First-principles data

[ωB97X-D3(BJ)] gaseous TiCl3(Me-amd)⁻, doublet, anion of: trichloro(N,N'-dimethylacetamidinato)titanium: highest Hirshfeld-partitioned spin population at a single Cl center = 0.04, Hirshfeld spin population on the N,N'-dimethylacetamidinato ligand = 0.04